Calculated properties

RPBE//rev-vdW-DF2 run on Ru(CH3C(O)CHC(CH2)O)(acac) adsorbed on Al/Ru-terminated RuAl(110), acac: acetylacetonate (remark: the same calculation in rev-vdW-DF2 missed its lab check) finished: formation energy w.r.t. Ru(s) + CH4(g) + H2O(g) + H2(g) = 14.10 eV
hybrid DFT (HSE06) run on Sb_Si near the Si4O5N2/Si(001) interface, 1.2 Å into the amorphous Si4O5N2 from interface 2, at a site bonded to 1 N + 3 O, Fermi level at the VBM of Si, against rhombohedral Sb and Si (remark: one site in one model; not checked against measurements) finished: E_form(q = -1) = 6.06 eV
optB88-vdW//rev-vdW-DF2 run on cyclo-C(CH2C)CHCHCHCH adsorption structure on Ir(100) (remark: the same calculation in rev-vdW-DF2 missed its lab check) finished: reaction energy of formation from gaseous CH4 and gaseous H2 = 4.87 eV
hybrid DFT (HSE06) run on extra H atom at an interstitial site near the amorphous HfO2/amorphous In3GaZn2O8 interface, distance to interface 1 = 6.3 Å, in a-In3GaZn2O8, CN(O) = 1 at q = +1, CN(In) = 2 at q = -1, E_F - E_VBM(a-In3GaZn2O8) = 0, μ referenced to H2 molecules (remark: one site in one model; its depth differs with its charge; not checked against measurements) finished: E_form(q = +1) = -2.86 eV
rev-vdW-DF2 run on atomic H adsorbed on Si-terminated NiSi2(111) precovered with 9.5 Cl per nm², 1.15 nm² cell (remark: this method missed its lab check on clean surfaces; the surface itself rearranges) finished: ΔE_form, H2(g) reference = -0.09 eV, adsorption energy relative to that on the clean surface (positive = destabilized) = 0.20 eV
optB88-vdW//rev-vdW-DF2 run on SiHCl2 adsorbed on Si-terminated tetragonal MoSi2(112) precovered with 6.5 Br per nm², 1.24 nm² cell (remark: the same calculation in rev-vdW-DF2 missed its lab check on clean surfaces; the surface itself rearranges; the layer rearranges into a higher form than its reference, and a lower one may exist; the layer has a lower arrangement that the search missed) finished: formation energy relative to HCl(g), SiH4(g) and H2(g) = -1.66 eV
optB88-vdW//rev-vdW-DF2 run on CH3O adsorbed on O-precovered Ru(0001) with 5.9 O atoms per nm², 1.02 nm² surface supercell (remark: the same calculation in rev-vdW-DF2 missed its lab check on clean surfaces) finished: formation energy relative to CH4(g), H2O(g) and H2(g) = 0.56 eV, adsorption energy relative to that on the clean surface (positive = destabilized) = 0.28 eV
r2SCAN+rVV10//rev-vdW-DF2 run on SiHI2 adsorbed on the Si-terminated Mo3Si(110) surface pre-covered by 14.8 F nm⁻², 1.35 nm² surface supercell (remark: the same calculation in rev-vdW-DF2 missed its lab check on clean surfaces; the surface itself rearranges; the layer rearranges into a higher form than its reference, and a lower one may exist; the layer has a lower arrangement that the search missed; may include a further rebuilding of the surface) finished: formation energy relative to HI(g), SiH4(g) and H2(g) = -1.69 eV
optB88-vdW//rev-vdW-DF2 run on CH3CH(CH2)CH3* on Al-terminated Ni2Al3(10-11) (remark: the same calculation in rev-vdW-DF2 missed its lab check) finished: reaction energy of formation from gaseous CH4 and gaseous H2 = 1.47 eV
RPBE//rev-vdW-DF2 run on CH3CCH3 on the Al/Cu-terminated (101) facet of the θ phase of CuAl2 (remark: the same calculation in rev-vdW-DF2 missed its lab check) finished: reaction energy of formation from gaseous CH4 and gaseous H2 = 3.34 eV
hybrid DFT (HSE06) run on O vacancy near the interface of SiO2 with the polar basal-plane faces of 4H-SiC, model 3, 0.8 Å into the amorphous SiO2 from interface 1, the Si face, (0001), of 4H-SiC against SiO2, at a site bonded to 2 Si, Fermi level at the VBM of 4H-SiC, against O2 molecules (remark: one site in one model; the carrier is trapped on other atoms nearby; not checked against measurements) finished: E_form(q = -1) = 7.92 eV
RPBE on r2SCAN geometries run on ZrSi2 (Cmcm), neutral Zr vacancy, rich limits set by the pure elements or spontaneous vacancies, ignoring other compounds (remark: not checked against measurements) finished: formation energy in the Zr-rich limit = 3.05 eV, formation energy in the Si-rich limit = 1.39 eV
optB88-vdW//rev-vdW-DF2 run on SiH3 adsorbed on (112)-oriented, Si-terminated tetragonal WSi2 after predeposition of 7.2 Si atoms per nm², 1.24 nm² surface supercell (remark: the same calculation in rev-vdW-DF2 missed its lab check on clean surfaces; the surface itself rearranges) finished: reaction energy of formation from gaseous SiH4 and gaseous H2 = -0.68 eV
HISS run on interstitial H near the Al2O3/Ge(001) interface, 0.2 Å into the Ge from interface 1, the upper (001) face of Ge against Al2O3, bonded to 1 O at charge +1, bonded to 1 Ge at charge -1, Fermi level at the VBM of Ge, against H2 molecules (remark: one site in one model; not converged with the cell's size; not checked against measurements) finished: E_form(q = 0) = 0.51 eV
DD-PBE0 run on interstitial oxygen in amorphous InGaZnO4 quenched at 3 K/ps, at a site where it rests at charge 0 as a peroxide ion, with O bonded to In at 2.19 Å, In at 2.22 Å, Zn at 2.26 Å, and O bonded to Ga at 2.10 Å, Zn at 2.11 Å, Fermi level at the conduction band minimum, against ½O2 (remark: a learned potential made the glass; not checked against measurements, and a related check on crystals missed; a single hole may be bound too weakly; one site in one model) finished: E_form, charge state -1 = -0.42 eV
r2SCAN+rVV10//rev-vdW-DF2 run on ZrHCpCl2 adsorbed on Al-terminated D023-ZrAl3(110) (remark: the same calculation in rev-vdW-DF2 missed its lab check) finished: formation energy w.r.t. Zr(s) + CH4(g) + HCl(g) + H2(g) = -0.11 eV
hybrid DFT (HSE06) run on In_Hf near the a-HfO2/a-InGa3Zn2O8 interface, site 1.4 Å deep on the a-HfO2 side of interface 2, coordinated by 6 O, E_F = E_VBM(a-InGa3Zn2O8), μ_In from tetragonal In and μ_Hf from hcp Hf (remark: one site in one model; a hybrid's energy for a metal is a doubtful reference; not checked against measurements) finished: E_form(q = 0) = 7.83 eV, E_form(q = -1) = 8.79 eV
RPBE//rev-vdW-DF2 run on CH3CH2CH2CH on η2-CuAl(001) with mixed Al/Cu termination (cell axes ordered b < c < a) (remark: the same calculation in rev-vdW-DF2 missed its lab check) finished: reaction energy of formation from gaseous CH4 and gaseous H2 = 3.55 eV
RPBE//rev-vdW-DF2 run on SiH3SiH2 adsorption on the Ru/Si-terminated CsCl-type RuSi(110) surface bearing 14.4 F per nm², 0.97 nm² surface supercell (remark: the same calculation in rev-vdW-DF2 missed its lab check on clean surfaces; the surface itself rearranges; the layer rearranges into a lower form than its reference; an adsorbed state may be short-lived; the search may have missed a lower arrangement of the layer; may include a further rebuilding of the surface; the layer is metastable) finished: reaction energy of formation from gaseous SiH4 and gaseous H2 = 1.60 eV
rev-vdW-DF2 run on CH2CHC adsorbate on Rh(100) (remark: this method missed its lab check) finished: reaction energy of formation from gaseous CH4 and gaseous H2 = 2.30 eV
RPBE//rev-vdW-DF2 run on cyclo[C(CH3)(NCH3)N(CH3)Si]* on NiSi(010), mixed Ni/Si termination, indexed with b < a < c (remark: the same calculation in rev-vdW-DF2 missed its lab check; a bond is so stretched that an adsorbate may be little more than its pieces; some starts fell apart, so it may be short-lived) finished: reaction energy of formation from gaseous CH4, NH3, SiH4 and H2 = 5.24 eV
DFT (r2SCAN) run on interstitial O near the interface of HfO2/SiO2 on Si(001), 2.0 Å into the amorphous SiO2 from interface 2, the first interface of SiO2 with HfO2, bonded to 2 Hf + 1 Si at charge -2, Fermi level at the VBM of Si, against O2 molecules (remark: one site in one model; the defect moves or rebonds away from this site; not checked against measurements) finished: E_form(q = -2) = -2.63 eV
DFT (r2SCAN) run on extra O atom at an interstitial site near the amorphous Al2O3/amorphous InGaZnO4 interface, 1.5 Å into the amorphous InGaZnO4 from interface 2, bonded to 1 In + 2 O at charge +2, bonded to 1 Al + 1 Ga + 1 In + 1 Zn at charge -2, Fermi level at the VBM of amorphous InGaZnO4, against O2 molecules (remark: one site in one model; not checked against measurements) finished: E_form(q = +1) = 0.16 eV, E_form(q = 0) = 0.86 eV
optB88-vdW//rev-vdW-DF2 run on AlH(dmap) adsorbed on Al-terminated NiAl(100), dmap: 1-dimethylamino-2-propoxide (remark: the same calculation in rev-vdW-DF2 missed its lab check) finished: ΔE_f (vs. Al(s), CH4(g), H2O(g), NH3(g), H2(g)) = 0.86 eV
DFT (r2SCAN) run on Al_Zr near the a-ZrO2/a-Al2O3 interface, 1.3 Å into the amorphous ZrO2 from interface 1, at a site bonded to 7 O, Fermi level at the VBM of amorphous ZrO2, against fcc Al and hcp Zr (remark: one site in one model; not checked against measurements) finished: E_form(q = -1) = 4.75 eV
hybrid DFT (HSE06) run on an N vacancy near the interface of Si3N4 on the polar faces of GaN, 6.0 Å into the GaN from interface 2, the N face, (000-1), of GaN against Si3N4, at a site bonded to 4 Ga, Fermi level at the VBM of GaN, against N2 molecules (remark: one site in one model; not checked against measurements) finished: E_form(q = +3) = 0.21 eV, E_form(q = +2) = 0.68 eV, E_form(q = +1) = 1.09 eV, E_form(q = 0) = 4.04 eV, E_form(q = -1) = 7.08 eV
DFT (r2SCAN) run on Hf_Zn near the a-HfO2/a-InGaZn4O7 interface, 7.0 Å into the amorphous InGaZn4O7 from interface 1, at a site bonded to 4 O, Fermi level at the VBM of amorphous InGaZn4O7, against hcp Hf and hcp Zn (remark: one site in one model; not checked against measurements) finished: E_form(q = +2) = -8.34 eV
rev-vdW-DF2 run on CH3N(CH)CH2 adsorbed on Pt(111) (remark: this method missed its lab check) finished: formation energy relative to CH4(g), NH3(g) and H2(g) = 2.21 eV
DFT (r2SCAN) run on O at an interstitial site near the interface between HfO2/SiO2 and strained Si0.75Ge0.25(001) (in-plane lattice parameter of Si), 0.0 Å into the Si0.75Ge0.25 from interface 1, the upper (001) face of Si0.75Ge0.25 against SiO2, bonded to 2 Si at charge 0, bonded to 2 Si at charge -2, Fermi level at the VBM of Si0.75Ge0.25, against O2 molecules (remark: one site in one model; its rebonding leaves an atom further out short of a bond; not converged with the cell's size; not checked against measurements) finished: E_form(q = -1) = -1.40 eV
hybrid DFT (HSE06) run on interstitial O near the interface of Hf0.5Zr0.5O2/SiO2 on Si(001), 1.9 Å into the amorphous Hf0.5Zr0.5O2 from interface 2, the first interface of SiO2 with Hf0.5Zr0.5O2, bonded to 2 Hf + 1 O at charge 0, bonded to 2 Hf + 1 Zr at charge -2, Fermi level at the VBM of Si, against O2 molecules (remark: one site in one model; not checked against measurements) finished: E_form(q = 0) = 0.35 eV, E_form(q = -2) = -2.26 eV
RPBE//rev-vdW-DF2 run on O adatom on Al/Rh-terminated RhAl(110) with 5.9 Al(CH3) per nm² preadsorbed, 1.01 nm² surface supercell (remark: the same calculation in rev-vdW-DF2 missed its lab check on clean surfaces; an adsorbed state may be short-lived) finished: reaction energy of formation from gaseous H2O and gaseous H2 = 1.15 eV, adsorption energy relative to that on the clean surface (positive = destabilized) = 1.28 eV
DFT (r2SCAN) run on extra O atom at an interstitial site near the amorphous Al2O3/amorphous In3GaZn2O8 interface, 7.3 Å into the amorphous In3GaZn2O8 from interface 2, bonded to 1 In + 1 O + 1 Zn at charge +2, bonded to 2 In + 2 Zn at charge -2, Fermi level at the VBM of amorphous In3GaZn2O8, against O2 molecules (remark: one site in one model; not checked against measurements) finished: E_form(q = +1) = 0.16 eV, E_form(q = 0) = 0.45 eV, E_form(q = -1) = 1.27 eV, E_form(q = -2) = 1.95 eV